Computed values

tetragonal FePd₃ (space group I4/mmm, No. 139) by DFT (r2SCAN) => unit-cell parameter a 3.882 angstrom, cell length c 7.640 angstrom, crystallographic density Dx 10.82 g/cm3, nearest-neighbor distance averaged over all atoms 2.723 angstrom
cubic Cu₃AsS₄ (space group P4̄3m, No. 215) by DFT (PBEsol) => E_form -0.24 eV atom⁻¹; vs lab value: Cu3AsS4 (phase not stated): formation enthalpy -172.2 kJ/mol (298 K, EMF)
TiSnS2Te2 (space group C2) by PET-OMat-S (machine-learned potential) => E_form -0.49 eV atom⁻¹
tetragonal BaSe₂S (space group P4̄2₁m, No. 113) by PBEsol+D3 => V/N 25.9 Å^3/atom
Nb2Ru3Sn2 (space group R3m) by DFT (r2SCAN) => unit-cell parameter a 4.440 angstrom, cell length c 21.54 angstrom, crystallographic density Dx 9.841 g/cm3, nearest-neighbor distance averaged over all atoms 2.673 angstrom
CaZn2In (space group Fm-3m) by DFT (PBEsol) => bulk elastic modulus 52 GPa
orthorhombic Ag₂SnSeTe₂ (space group Cmc2₁, No. 36) by r2SCAN+D3(BJ) => E_form -0.16 eV atom⁻¹
ZnIn2SiN4 (space group I-42m) by MACE-MPA-0+D3(BJ) (machine-learned potential) (remark: without LO-TO splitting) => highest optical phonon frequency at Γ 756 1/cm